At the TM level, the Ca₂Pd₂Sr(100) surface in P4/mbm, No. 127 (3.9 Å thick) (remark: doubtful) shows an E_vac − E_F of 2.49 eV.
According to PET-OMat-S (machine-learned potential), Ti_Hf in Hf₂LaPd₉ in P4/mmm, No. 123 (substituted fraction x = 1/4) has an energy of substitution of 1.01 eV.